Calculated properties

According to DFT-PBEsol, Ir (+3% [110]/[001] shear strain) has an electronic density of states near the Fermi level (within about 0.2 eV) of 0.905 states/eV per atom, a Fermi-surface average of v$_F$ of 7.913 10⁵ m/s, a strain energy per atom of 11.49 meV/atom and a shear stress component of 8.786 GPa.
At the optB88-vdW level, trigonal Cd$_2$ZnSb$_2$ (P3m1, no. 156) (in the unit cell of Mg$_2$ZnSb$_2$) shows an electronic density of states near the Fermi level (within about 0.2 eV) of 0.312 states/eV per atom.
According to DFT-HSE06, hexagonal TiCrB$_4$ (P6/mmm, no. 191) has an electronic density of states near the Fermi level (within about 0.4 eV) of 0.251 states/eV per atom.
At the AM05 level, Ca3V2O8 (C2) shows an electron effective mass m* of 2.26 m_e.